{"compound": "CrPO5", "system": "sheet", "method": "DFT-r2SCAN", "E_vac − E_CBM [eV]": 5.67}
{"compound": "RbCrSe2", "space_group": "P-3m1", "system": "(11-20) surface, 7.6 Å film", "method": "mBEEF", "E_vac − E_CBM [eV]": 3.07}
{"compound": "cubic VKCl6(110) surface", "space_group": "F-43m, cubic", "system": "17.0-Å-thick slab", "method": "SCAN+rVV10", "E_vac − E_CBM [eV]": 6.49}
{"compound": "rhombohedral cesium hexafluoroaurate(11-20) surface", "space_group": "R-3m, rhombohedral", "system": "4.0-Å-thick slab", "method": "r2SCAN+rVV10", "E_vac − E_CBM [eV]": 6.21}
{"compound": "monoclinic ordered Hf0.5Ti0.5S2(100) surface", "space_group": "P21, monoclinic", "system": "11.6-Å-thick slab", "method": "DFT-PBEsol", "E_vac − E_CBM [eV]": 5.56}
{"compound": "trigonal ZnBeTe2(11-20) surface", "space_group": "P3m1, trigonal", "system": "8.2-Å-thick slab", "method": "HLE17", "E_vac − E_CBM [eV]": 3.82}
{"compound": "Li2O", "space_group": "Pnma", "system": "(010) surface, 7.7 Å film", "method": "PBEsol+D3", "E_vac − E_CBM [eV]": 1.23}
{"compound": "ZrTeS4", "system": "substitutional antimony impurity at the sulfur site (Sb_{S}) (next to 2 Te and 1 Zr) in a sheet, substituted fraction x = 1/48", "method": "DFT-r2SCAN", "remark": "doubtful: the cells may differ in a second way, such as a distortion that only some of them made, so their differences needn't come from the stated change", "E_vac − E_CBM [eV]": 5.90}
{"compound": "As2OS2", "space_group": "P1", "system": "sheet, 2 layers", "method": "PBEsol+D3(BJ)", "E_vac − E_CBM [eV]": 4.02}
{"compound": "monoclinic ReMoS4", "space_group": "Pm, monoclinic", "system": "sheet, 2 layers thick", "method": "HSEsol", "remark": "doubtful", "E_vac − E_CBM [eV]": 4.39}
{"compound": "rhombohedral Al2In3N4As(11-20) surface", "space_group": "R3m, rhombohedral", "system": "3.5-Å-thick slab", "method": "SCAN+rVV10", "E_vac − E_CBM [eV]": 3.91}
{"compound": "monoclinic SnSe3(100) surface", "space_group": "P21/m, monoclinic", "system": "11.2-Å-thick slab", "method": "rev-vdW-DF2", "E_vac − E_CBM [eV]": 4.62}
{"compound": "Bi3SbS6", "system": "(110) film, about 8 Å thick, orientation given in the ordered crystal's axes, with tellurium in place of the outermost sulfur", "method": "DFT-PBEsol", "E_vac − E_CBM [eV]": 4.52}
{"compound": "Th2S2SeH2", "system": "sheet", "method": "rev-vdW-DF2+U", "E_vac − E_CBM [eV]": 4.64}
{"compound": "trigonal AsP", "space_group": "P3m1, trigonal", "system": "sheet, 2 layers thick", "method": "rVV10", "remark": "doubtful", "E_vac − E_CBM [eV]": 4.91}
{"compound": "ZrGeO4", "space_group": "I41/a", "system": "(101) surface, 13.3 Å film", "method": "DFT-PBEsol", "E_vac − E_CBM [eV]": 2.73}
{"compound": "BeHg2Te3", "space_group": "Cmc21", "system": "(100) surface, 6.5 Å film", "method": "DFT-r2SCAN", "E_vac − E_CBM [eV]": 3.74}
{"compound": "orthorhombic tin monosulfide(010) surface", "space_group": "P212121, orthorhombic", "system": "8.9-Å-thick slab", "method": "HISS", "E_vac − E_CBM [eV]": 3.49, "observed": "SnS (Pnma): electron affinity 3.65 eV (single crystal, 300 K, XPS and IPES)"}
{"compound": "Mg2Cd3STe4", "space_group": "Cm", "system": "(010) surface, 9.0 Å film", "method": "HISS+SOC", "E_vac − E_CBM [eV]": 3.37}
{"compound": "monoclinic ordered GaTe0.5Se0.5", "space_group": "C2/m, monoclinic", "system": "sheet, 3 layers thick", "method": "r2SCAN+rVV10", "E_vac − E_CBM [eV]": 4.07}
{"compound": "SbBO3", "system": "substitutional phosphorus impurity at the antimony site (P_{Sb}) in a sheet, substituted fraction x = 1/6", "method": "BEEF-vdW", "remark": "doubtful", "E_vac − E_CBM [eV]": 2.70}
{"compound": "rhombohedral NbFrF6(11-20) surface", "space_group": "R-3, rhombohedral", "system": "4.1-Å-thick slab", "method": "DFT-HSE06", "E_vac − E_CBM [eV]": 3.27}
{"compound": "monoclinic BiSb2GaTe6", "space_group": "Cm, monoclinic", "system": "sheet, 3 layers thick", "method": "PBEsol+D3(BJ)", "remark": "doubtful", "E_vac − E_CBM [eV]": 4.41}
{"compound": "tetragonal ordered Ga0.4Al0.6As0.6Sb0.4(100) surface", "space_group": "I-4m2, tetragonal", "system": "4.2-Å-thick slab", "method": "DFT-r2SCAN", "E_vac − E_CBM [eV]": 3.77}